{"compound": "Na2PbCdCl6", "space_group": "R3", "system": "Mg_Na (site 1 of 2), 1 in every 8 substituted", "method": "r2SCAN", "remark": "doubtful", "substitution energy E_sub [eV]": 1.41}
{"compound": "SrLa5Au6", "space_group": "Cmmm", "method": "HISS", "computed E_gap [eV]": 0.00}
{"compound": "yttrium tetraboride", "space_group": "P4/mbm", "system": "N_B (site 1 of 3), 1 in every 32 substituted", "method": "r2SCAN", "lattice parameter along the a axis [Å]": 7.112, "unit cell dimension c [Å]": 3.974, "average nearest-neighbor distance at the 5-coordinate dopant site [Å]": 1.738, "relative variation of the volume per atom [%]": -0.856}
{"compound": "Hf4MoPd3", "space_group": "P4/mmm", "system": "(110) surface plane, film 11.5 angstroms in thickness", "method": "r2SCAN", "average nearest-neighbor distance [Å]": 2.755, "film thickness measured between the outermost atomic centers [Å]": 9.331, "shortest interatomic distance d_min [Å]": 2.688}
{"compound": "magnesium hexafluorostannate", "space_group": "R-3", "system": "(11-20) surface plane, film 10.6 angstroms in thickness", "method": "HSE06", "ionization potential [eV]": 11.17}
{"compound": "Sb2CrS6", "space_group": "P-1", "system": "Se_S (next to 1 Cr and 2 Sb), 1 in every 24 substituted", "method": "LDA", "density of electronic states g(E) within roughly 0.4 eV on either side of the Fermi level [states/eV per atom]": 0.388, "total magnetic moment per cell [Bohr magnetons]": 8.661, "maximum local spin moment [Bohr magnetons]": 2.492}
{"compound": "ScZrSnC", "space_group": "P-6m2", "system": "(11-20) surface plane, film 8.3 angstroms in thickness", "method": "BEEF-vdW", "density of electronic states g(E) within roughly 0.2 eV on either side of the Fermi level [states/eV per atom]": 0.626}
{"compound": "Mn2Cl2BrI", "space_group": "Cm", "system": "Cu_Mn (next to 3 Br and 3 Cl), 1 in every 8 substituted", "method": "LDA", "remark": "doubtful: it includes the strain energy of another functional's geometry", "substitution energy E_sub [eV]": 0.76}
{"compound": "RbLiZnO2", "space_group": "I-4m2", "system": "(100) surface, 7.0 Å film", "method": "HISS", "remark": "doubtful: it includes the strain energy of another functional's geometry", "surface energy γ [J/m²]": 0.67}
{"compound": "Pb6S2Te3Se", "space_group": "C2", "method": "BEEF-vdW", "remark": "doubtful: it includes the strain energy of another functional's geometry", "ΔH_mix relative to Pb3SSe2 (C2/m) and Pb3STe2 (C2/m) [meV/atom]": 5.819}
{"compound": "Ti2MoCu", "space_group": "P4/mmm", "system": "(110) surface plane, film 4.5 angstroms in thickness", "method": "r²SCAN+SOC", "E_vac − E_F [eV]": 4.29}
{"compound": "CeRh2Ge2", "space_group": "I4/mmm", "experiment": "ordered moment = 2.15 μB (for Ce)", "method": "PBEsol", "remark": "doubtful", "spin polarization ratio near the Fermi energy [%]": 46.95, "maximum local spin moment [Bohr magnetons]": 0.539}
{"compound": "Si3Ge2Sn", "space_group": "Cm", "system": "(010) surface plane, hydrogen-terminated film, 6.0 Å thick", "method": "vdW-DF2", "ionization potential [eV]": 5.09}
{"compound": "spinel titanium disulphide", "system": "Si_Ti, 1 in every 16 substituted", "method": "r2SCAN", "lattice parameter along the a axis [Å]": 9.796, "average nearest-neighbor distance at the 6-coordinate dopant site [Å]": 2.314, "relative variation of the volume per atom [%]": -0.431}
{"compound": "gallium monoselenide", "space_group": "C2/m", "system": "two-dimensional structure, 1L", "experiment": "GaSe (phase not stated): electron affinity = 3.35 eV", "method": "rev-vdW-DF2", "E_vac − E_CBM [eV]": 3.95}
{"compound": "Ta2Nb6AsP7", "space_group": "Amm2", "method": "SOGGA", "computed energy of the lowest unoccupied state relative to the highest occupied state [eV]": 0.000}